Computed values

[HSE06 hybrid DFT] C on Si's site near the interface of SiO2 on Si(001) (model 3), located in Si, interface 1 at a distance of 3.6 Å (remark: one site in one model; shallow levels aren't counted): stable charge across the gap of Si = 0.00 e
[HSE06 hybrid DFT] O vacancy near the interface of HfO2/SiO2 on the Si(001) substrate, a-SiO2, 0.1 Å from interface 1 = upper Si(001) surface in contact with SiO2 (remark: one site in one model; shallow levels aren't counted): stable charge across the gap of Si = 0.00 e